DFT results

| Formula | System | Method | Remark | Initial-state ΔBE(O 1s) vs. the O mean in the defect-free film [eV] | Initial-state O 1s core-level shift (CLS) from the same atom's binding energy in the pristine structure [eV] |
|---|---|---|---|---|---|
| amorphous InGaZnO4 of low density (5.24 g/cm³) | O atom (bonded to 2 In and 1 Ga; 2.88 Å from the defect) at interstitial H (charge -1; as a hydroxyl; nearest metals Ga at 2.5 Å, In at 2.8 Å, Zn at 3.1 Å, Ga at 3.2 Å and Zn at 5.4 Å) | DFT-r2SCAN | not checked against measurements; a learned potential made the glass; it may ionize in a larger cell; metals trap two of the electrons, and in HSE06 such forms are almost never as stable as charge +1; includes a lasting rearrangement of the glass; without the cell's charged background, about 0.2 eV higher per unit of positive charge; with the core hole its sign may differ | -0.34 | -0.75 |